Computed values

Calculations on the niobium–fluorine complex (Nb_Zr–Fᵢ) in monoclinic zirconia (charge -1, spin 1/2, about C1 symmetry, nucleus: Zr with 7 O at 2.05 to 2.30 Å, 3.38 Å from the atom with the most spin) with r²SCAN on HSE06 geometries (remark: hardly checked against measurements for such a metal; the isotropic part lacks core polarization; in a test radical the isotropic part was over 25% off the all-electron value) yield a ⁹¹Zr dipolar hyperfine term T (A∥ = a_iso + 2T) of 0.40 MHz. With DD-PBE0 on HSE06 geometries, we obtain for a sulfur-for-oxygen substitution in ordered Hf₀.₅Zr₀.₅O₂ (Pc, No. 7) (polar orthorhombic phase, Hf and Zr in alternate (001) planes, charge +3, spin 1/2, on the O site with 2 Hf and 1 Zr at a mean 2.11 Å, about C1 symmetry, nucleus: Zr with 7 O at 1.97 to 2.37 Å, 4.38 Å from the atom with the most spin) (remark: this charge is never the stable one; the isotropic part lacks core polarization) a ⁹¹Zr dipolar hyperfine term T (A∥ = a_iso + 2T) of -4.78 MHz.